Computed values

Task: estimate the HSE06//r²SCAN+rVV10 result for the removal of one surface atom as H2O(g) on previously adsorbate-free (110) face of rutile-structure TiO2 loaded with 5.2 HF per square nanometer (surface unit cell of 1.15 nm²) (remark: not checked against measurements; a rebuilt layer, which a real surface needn't reach; an upper bound; sensitive to the slab's thickness).
Answer: removal energy at the easiest site found, with any ligands taken from the surface 0.88 eV

Q: What does r²SCAN+rVV10 give for the removal of one surface atom as WCl(g) on clean W(110) surface after uptake of 10.6 Cl atoms/nm² (surface unit cell of 0.85 nm²) (remark: not checked against measurements; an upper bound)?
A: The removal energy at the easiest site found, with any ligands taken from the surface is 8.43 eV.

Q: What does rev-vdW-DF2//r²SCAN+rVV10 give for the removal of one surface atom as CuCl(g) on clean Cu(110) surface after uptake of 5.6 Cl atoms/nm² (surface unit cell of 0.72 nm²) (remark: not checked against measurements; an upper bound)?
A: The removal energy at the easiest site found, with any ligands taken from the surface is 3.74 eV.

Q: What does HSE06//r²SCAN+rVV10 give for the removal of one surface atom as H2O(g) on hydroxylated monoclinic HfO2(-111) with 2.3 × 10¹⁴ terminal and 2.3 × 10¹⁴ bridging OH cm⁻², after adsorbing 3.1 × 10¹⁴ HF cm⁻² (surface unit cell of 1.31 nm²) (remark: not checked against measurements; an upper bound)?
A: The removal energy at the easiest site found, with any ligands taken from the surface is 0.84 eV.